DFT results

slab model of the orthorhombic Pca21 Hf0.5Zr0.5O2 (101) surface (free-standing, 8 cation layers), (1×2) slab polarized along c, alternating planes of hafnium and zirconium, 1 O²⁻ per 74 Å² cell taken from the negative face and placed on the positive face by r²SCAN+rVV10 (remark: the same calculation in HSE06 missed its lab check; the k-mesh can miss a band edge) -> bulk-referenced IP on the positive side of the polarization 7.08 eV, bulk-based ionization potential (IP) of the negative polar face 6.39 eV
5-cation-layer CeO2(111) slab (fluorite, Fm-3m) in vacuum, bare slab subjected to a biaxial strain of -2% by one-shot HSE06 on r²SCAN+rVV10 orbitals and geometries (remark: not checked against measurements; the k-mesh can miss a band edge) -> mean ionization potential (IP) of the top and bottom surfaces 7.39 eV
free-standing (101) slab of tetragonal (P42/nmc) ZrO2 with 5 cation layers, Miller indices referred to a 3.6 × 3.6 × 5.2 Å cell, NH substituted for O, 4 per 45 Å² surface cell on each side by r²SCAN+rVV10 (remark: not checked against measurements; sensitive to the arrangement of H; the k-mesh can miss a band edge) -> ionisation potential referenced to the higher of the two faces' vacuum levels 5.45 eV, ionisation energy I measured to the lower of the slab's two vacuum levels 5.38 eV, electron affinity (E_vac − EC), higher-E_vac face 1.47 eV, electron affinity of the surface with the lower vacuum level 1.40 eV
free-standing (101) slab of tetragonal (P42/nmc) Hf0.5Zr0.5O2 with 6 cation layers, indexed on a 3.6 × 3.6 × 5.2 Å cell, Hf and Zr in alternate planes, with 2 H2O taken up on each face, doped with 1 La for Hf and 1 interstitial H per 45 Å² cell, dopants in the outermost cation layer at the face with the higher vacuum level before doping by one-shot HSE06 on r²SCAN+rVV10 orbitals and geometries (remark: not checked against measurements; sensitive to the arrangement of H; the k-mesh can miss a band edge) -> ionisation energy at the face with the higher vacuum level before doping 7.10 eV, ionisation energy at the face with the lower vacuum level before doping 7.71 eV, electron affinity at the face with the higher pre-doping vacuum level 0.97 eV, electron affinity on the side that had the lower vacuum level in the undoped film 1.58 eV, calculated band gap (counting any surface states) 6.13 eV
isolated (100)-oriented AlN film with 6 cation layers, taken from the body-centred tetragonal P42/mnm structure, indices based on a 5.3 × 5.3 × 3.1 Å unit cell, 2×1 supercell, coverage of 2 H2O per 33 Å² on each side by r²SCAN+rVV10 (remark: not checked against measurements; sensitive to the arrangement of H; the k-mesh can miss a band edge) -> mean ionization potential (IP) of the top and bottom surfaces 5.37 eV, electron affinity E_vac − EC (avg. of both sides) 2.32 eV, calculated band gap (counting any surface states) 3.04 eV
slab model of the orthorhombic Pca21 HfO2 (111) surface (free-standing, 5 cation layers), c as polar axis, both surfaces N-substituted, each with 1 × 2 N replacing 1 × 3 O per 45 Å² by r²SCAN+rVV10 (remark: not checked against measurements; the k-mesh can miss a band edge) -> ionization potential of the positively poled surface 4.62 eV, EA of the positively polarized surface 1.89 eV, calculated band gap (counting any surface states) 2.73 eV
freestanding (210)-oriented brookite (Pbca) TiO2 film 4 cation layers thick, planes indexed using lattice constants 9.2, 5.4, 5.1 Å, after adsorption of 4 H2O on each face of the 73 Å² cell by one-shot HSE06 on r²SCAN+rVV10 orbitals and geometries (remark: not checked against measurements; sensitive to the arrangement of H; the k-mesh can miss a band edge) -> ionisation potential referenced to the higher of the two faces' vacuum levels 8.08 eV, ionisation energy I measured to the lower of the slab's two vacuum levels 7.70 eV
free-standing (01-11) film of 6 cation layers cut from hexagonal (P-3m1) La2O3, indices based on a 3.9 × 3.9 × 6.1 Å unit cell, 2×1 supercell, coverage of 3 NH3 per 55 Å² on each side by one-shot HSE06 on r²SCAN+rVV10 orbitals and geometries (remark: this method missed its lab check; some molecules are loosely bound and turn easily; sensitive to the arrangement of H; the k-mesh can miss a band edge) -> ionization energy from the bulk VBM averaged over both surfaces 5.17 eV
free-standing (001) slab of monoclinic (P21/c) ZrO2 with 6 cation layers, 2×1, bare, 2 Al for Zr and 1 O vacancy per cell (54 Å²), dopants in the cation layer just beneath the outermost one by one-shot HSE06 on r²SCAN+rVV10 orbitals and geometries (remark: not checked against measurements; the k-mesh can miss a band edge) -> ionization potential (IP) at the face nearest the dopants 8.87 eV, ionization energy at the surface far from the dopants 8.38 eV, EA (surface nearest the dopants) 3.76 eV, far-side electron affinity 3.27 eV, calculated band gap (counting any surface states) 5.11 eV
isolated slab with 6 metal-atom layers built from bulk antipolar Pbca Hf0.5Zr0.5O2 in the (001) orientation, indexed on a 10.0 × 5.2 × 5.1 Å cell, Hf and Zr in alternate planes, bare, doped with 1 Ti for Hf per 53 Å² cell, dopants in the outermost cation layer by r²SCAN+rVV10 (remark: not checked against measurements; the k-mesh can miss a band edge) -> ionization potential (IP) at the face nearest the dopants 7.17 eV, ionization energy at the surface far from the dopants 7.07 eV, EA (surface nearest the dopants) 3.78 eV, far-side electron affinity 3.68 eV, calculated band gap (counting any surface states) 3.39 eV
free-standing (-111) slab of monoclinic (P21/c) ZrO2 with 6 cation layers, Zr-site Dy doping in the second metal layer, 2 Dy and 1 vacant O site per 44 Å² of film, uncapped by r²SCAN+rVV10 (remark: not checked against measurements; includes a move of the O vacancy to the surface; the k-mesh can miss a band edge; 4f levels left out) -> ionization potential (IP) at the face nearest the dopants 6.45 eV, ionization energy at the surface far from the dopants 6.84 eV, EA (surface nearest the dopants) 2.42 eV, far-side electron affinity 2.81 eV, calculated band gap (counting any surface states) 4.03 eV
free-standing (101) slab of tetragonal (P42/nmc) HfO2 with 6 cation layers, indexed on a 3.6 × 3.6 × 5.2 Å cell, with 2 H2O taken up on each face, doped with 2 Y for Hf and 1 O vacancy per 45 Å² cell, dopants in the outermost cation layer at the face with the lower vacuum level before doping by r²SCAN+rVV10 (remark: not checked against measurements; includes the doped film's leaving its phase; sensitive to the arrangement of H; the k-mesh can miss a band edge) -> ionisation energy at the face with the higher vacuum level before doping 6.93 eV, ionisation energy at the face with the lower vacuum level before doping 3.69 eV, electron affinity at the face with the higher pre-doping vacuum level 4.15 eV, electron affinity on the side that had the lower vacuum level in the undoped film 0.92 eV, calculated band gap (counting any surface states) 2.77 eV
a free-standing (110) film of 4 cation layers cut from rutile (P42/mnm) GeO2, 2×1 cell, with 2 HF taken up on each face per 36 Å² cell by r²SCAN+rVV10 (remark: not checked against measurements; sensitive to the arrangement of H; the k-mesh can miss a band edge) -> mean ionization potential (IP) of the top and bottom surfaces 8.35 eV, electron affinity E_vac − EC (avg. of both sides) 5.39 eV, calculated band gap (counting any surface states) 2.96 eV
unsupported ultrathin film of alpha-phase Al2O3 (corundum, R-3c) consisting of 7 cation layers parallel to (0001), subsurface-doped with 1 Sc for Al per 78 Å² cell (second cation layer), 2×2, clean, cell for indices 4.8 × 4.8 × 13.0 Å by r²SCAN+rVV10 (remark: not checked against measurements; the k-mesh can miss a band edge) -> ionization potential (IP) at the face nearest the dopants 6.53 eV, ionization energy at the surface far from the dopants 6.65 eV, EA (surface nearest the dopants) 1.25 eV, far-side electron affinity 1.37 eV, calculated band gap (counting any surface states) 5.28 eV
slab model of the orthorhombic Pca21 HfO2 (100) surface (free-standing, 6 cation layers), polar axis along c, 1×2 cell, no passivation, 1 Hf replaced by Al and 1 O replaced by F per 51 Å² cell, dopants in the first cation layer by r²SCAN+rVV10 (remark: not checked against measurements; the k-mesh can miss a band edge) -> ionization potential (IP) at the face nearest the dopants 8.44 eV, ionization energy at the surface far from the dopants 7.67 eV, EA (surface nearest the dopants) 4.14 eV, far-side electron affinity 3.37 eV, calculated band gap (counting any surface states) 4.30 eV